First-principles data

Formula	Symmetry	Case	Theory	Surface energy γ [J/m2]
6H-perovskite Ba3LaRu2O9	-	(10-10) surface plane, top layer a half layer of Ba2La2, then O	r²SCAN	1.13
lanthanum zinc pentaborate	P2_1/c, #14	(0 0 1) surface plane, top layer BO (out of BO2), then O (out of BO2) and B	r²SCAN	0.93
Ba3Hf2O7	I4/mmm, #139	(1 1 2) surface plane, top layer Ba (out of BaO), then O (out of BaO) and 2 O	r²SCAN	1.48
La2Ni2Zn3Al	Cm	(010) surface, ending in La2Ni2Zn3Al over La2Ni2Zn3Al	r²SCAN	1.36
CeCo2Si2	I4/mmm, #139	(1 0 3) surface plane, top layer Co, then Si	r²SCAN	1.61
Mn3Cr2Te8	P-3m1	(0001) surface, ending in half a plane of Cr over 3 Te	r2SCAN+rVV10	0.46
LaPd4In2	I4/mmm	(101) surface, ending in 2 Pd over In	r²SCAN	1.08
LaFe2Si2	I4/mmm, #139	(1 0 3) surface plane, top layer Fe, then Si	r²SCAN	1.28